WC run on theta-CuGa2, (001) facet, 17.3-Å-thick slab (remark: doubtful: it includes the strain energy of another functional's geometry) finished: surface energy per unit area = 1.06 J/m²
HSE03 run on TiNiGe2 (P4/nmm, no. 129), (100) facet, 3.7-Å-thick slab (remark: doubtful: it includes the strain energy of another functional's geometry) finished: surface energy per unit area = 1.24 J/m²
vdW-DF3-opt2 run on WMoSiGe3 (Cm, no. 8), (010) facet, 9.8-Å-thick slab (remark: doubtful: it includes the strain energy of another functional's geometry) finished: surface energy per unit area = 2.33 J/m²
r2SCAN+rVV10 run on NbNiAl2 (P4/mmm, no. 123), (110) facet, 10.1-Å-thick slab finished: surface energy per unit area = 2.14 J/m²
r2SCAN+SOC run on SnBr2 (P6_3/m, no. 176), (10-10) facet, 14.3-Å-thick slab (remark: doubtful: it includes the strain energy of another functional's geometry) finished: surface energy per unit area = 0.06 J/m²
optPBE-vdW run on LuHOSe (P2_1/m, no. 11), (100) facet, 5.1-Å-thick slab (remark: doubtful: it includes the strain energy of another functional's geometry) finished: surface energy per unit area = 0.55 J/m²
r2SCAN+SOC run on ScZrRuGa (P4mm, no. 99), (110) facet, 9.2-Å-thick slab finished: surface energy per unit area = 1.76 J/m²
PET-MAD-S 1.6 (machine-learned potential) run on ScIrSn (P-62m, no. 189), (10-10) facet, 6.5-Å-thick slab finished: surface energy per unit area = 1.73 J/m²
LDA run on MnIr2Ni6 (P-1), (010) surface, 8.5 Å film (remark: not the ground state; doubtful: it includes the strain energy of another functional's geometry) finished: surface energy per unit area = 3.37 J/m²
PBEsol run on Ca3PdIn3Sn2 (P-62m, no. 189), (10-10) facet, 19.6-Å-thick slab finished: surface energy per unit area = 0.82 J/m²
PBEsol run on Ag3Te (I4/mmm, no. 139), (100) facet, 10.7-Å-thick slab finished: surface energy per unit area = 0.65 J/m²
PET-OMat-S (machine-learned potential) run on Ti2Ga5 (P4/mbm), (100) surface, 9.0 Å film finished: surface energy per unit area = 1.38 J/m²
PBEsol run on Ta3C2 (R-3c), (10-11) surface, 9.0 Å film finished: surface energy per unit area = 3.65 J/m²
MS-B86bl run on TaNb2Si2 (P4/mbm), (100) surface, 10.0 Å film (remark: doubtful: it includes the strain energy of another functional's geometry) finished: surface energy per unit area = 2.53 J/m²
PBEsol run on PuOF (P4/nmm, no. 129), (100) facet, 3.9-Å-thick slab finished: surface energy per unit area = 0.79 J/m²
EAM (force field) run on PdAuAg4 (C2/m, no. 12), (010) facet, 8.1-Å-thick slab finished: surface energy per unit area = 1.09 J/m²